According to DFT-r2SCAN, the neutral point defect Ca_Al (site 3 of 3) in Ca2PtPd3Al4 (No. 115) (40-atom supercell) has a density of states within about 0.4 eV of the Fermi level of 0.430 states/eV per atom.
According to DFT-HSE06, the point defect Ni_As (site 1 of 3) in Mo4As3P (No. 6) (1 out of 12) has a density of states within about 0.4 eV of the Fermi level of 0.413 states/eV per atom.
At the N12 level, Ta3NbPt12 (No. 42) shows a density of states within about 0.4 eV of the Fermi level of 0.554 states/eV per atom.
According to HSE03, the neutral point defect Zr_Al (next to 5 Al, 8 Cu and 1 Zr) in ZrCu7Al5 (No. 8) (26-atom supercell) has a density of states within about 0.4 eV of the Fermi level of 0.281 states/eV per atom.